Crystal	Case	Theory	Remark	Result
t-HfO2 (P42/nmc)	epitaxially strained to the (111) plane of the polar phase at 0% biaxial strain, in its own lowest-energy orientation	HSE06 on r2SCAN+rVV10 geometries	not checked against measurements	calculated band gap 6.35 eV
Hf0.5Zr0.5O2 (Pca2₁) doped with Ti at 18.8% of the cation sublattice	cell relaxed to zero stress, single Hf13Zr13Ti6O64 SQS, all units switched together through Pbcm, oxygen penetrating the cation planes	HSE06 on r2SCAN+rVV10 geometries	-	calculated band gap (at the transition state) 4.46 eV
the 180° domain wall on (100) in polar orthorhombic (Pca21) Hf0.5Zr0.5O2	with the tetragonal pattern reversed and the polar layers in register, cations ordered in planes that alternate along a	r2SCAN+rVV10	not checked against measurements	calculated band gap (of a single domain, on the supercell's k-mesh) 4.61 eV; calculated band gap (with the walls, on the supercell's k-mesh) 4.63 eV; valence band edge relative to a single domain's -0.03 eV; conduction band edge relative to a single domain's -0.01 eV
layered hexagonal (held flat) GaN with Lu on 16.7% of the cation sites	clamped to the wurtzite phase's (0001) plane at 0% biaxial strain, one quasi-random Ga40Lu8N48 cell	r2SCAN+rVV10	the same calculation in HSE06 missed its lab check	calculated band gap (counting any defect levels) 2.08 eV
rutile TiO2 with 1 Ba for Ti and 2 Ta for Ti in 16 formula units	lowest arrangement found, stress-free, space group P1	HSE06 on r2SCAN+rVV10 geometries	not checked against measurements; the rutile cell is partly reconstructed; the rutile cell can't hold a distortion that may lower it	calculated band gap 3.58 eV
non-polar orthorhombic (Pbcn) Hf0.5Zr0.5O2 with Nb on 6.25% of the cation sites and N on 3.12% of the anion sites	stress-free, one quasi-random Hf15Zr15Nb2O62N2 cell	HSE06 on r2SCAN+rVV10 geometries	not checked against measurements	calculated band gap (counting any defect levels) 4.84 eV
HfO2 (Pca2₁) doped with Ce at 6.25% of the cation sublattice	zero external stress, one special quasi-random Hf30Ce2O64 cell, domain-wall-free switching with interchange of the spacer and polar layers	HSE06 on r2SCAN+rVV10 geometries	another path to the same state is lower	calculated band gap (at the transition state) 4.14 eV
layered hexagonal (held flat) AlN with Zn on 4.17% of the cation sites and Zr on 4.17% of the cation sites	stress-free, one quasi-random Al44Zn2Zr2N48 cell	HSE06 on r2SCAN+rVV10 geometries	this method missed its lab check	calculated band gap (counting any defect levels) 3.95 eV
rock salt Al0.67Sc0.33N with O on 6.25% of the anion sites and compensating vacancies on 2.08% of the cation sites	stress-free, one quasi-random Al31Sc16N45O3 cell	HSE06 on r2SCAN+rVV10 geometries	this method missed its lab check	calculated band gap (counting any defect levels) 2.55 eV
tetragonal (P42/nmc) ZrO2 with La on 18.8% of the cation sites and compensating vacancies on 4.69% of the O sites	stress-free, one quasi-random Zr26La6O61 cell	DFT-LDA	not checked against measurements; the tetragonal cell is distorted, and is tetragonal only on average; nearer to cubic than to tetragonal	calculated band gap (counting any defect levels) 3.51 eV
polar orthorhombic (Pca21) Hf0.5Zr0.5O2 with La on 3.12% of the cation sites, Al on 3.12% of the cation sites and compensating vacancies on 1.56% of the O sites	stress-free, one quasi-random Hf15Zr15LaAlO63 cell, uniform polarization reversal with the polar and spacer layers swapping roles	HSE06 on r2SCAN+rVV10 geometries	the band's highest image may be no saddle; another path to the same state is lower	calculated band gap (at the transition state) 4.99 eV
antipolar orthorhombic (Pbca) ZrO2 with Sr on 3.12% of the cation sites and compensating vacancies on 1.56% of the O sites	clamped to the polar phase's (111) plane at -2% biaxial strain, in its own lowest orientation, one quasi-random Zr31SrO63 cell	r²SCAN	not checked against measurements	calculated band gap (counting any defect levels) 4.32 eV